{"formula": "C atom in an interstitial position near the boundary between nitrided SiO2 and 4H-SiC polar faces", "case": "0.4 Å into the 4H-SiC from interface 1, the Si face, (0001), of 4H-SiC against nitrided SiO2, bonded to 4 Si at charge +2, bonded to 4 Si at charge -2", "xc": "HSE06", "remark": "one site in one model; the defect moves or rebonds away from this site; this method missed its lab check", "C-13 Fermi-contact coupling constant of the atom with the highest spin density, charge state 0 [MHz]": 45.5}
{"formula": "C on O's site with added H near the interface of amorphous Al2O3 on amorphous InGaZnO4", "case": "0.1 Å into the amorphous InGaZnO4 from interface 2", "xc": "HSE06", "remark": "one site in one model; its depth differs with its charge; this method missed its lab check", "C-13 Fermi-contact coupling constant of the atom with the highest spin density, charge state 0 [MHz]": 43.3}
{"formula": "V_Si near the interface of Al2O3 on the 4H polytype of SiC, (0001) face", "case": "in 4H-SiC, 4.0 Å from C-face Al2O3/4H-SiC(000-1) interface 2, site coordinated by 4 C", "xc": "HSE06", "remark": "one site in one model; involves a charge that breaks a bond of the interface's own; a broken-symmetry spin state; this method missed its lab check", "C-13 Fermi-contact coupling constant of the atom with the highest spin density, charge state -1 [MHz]": 96.6}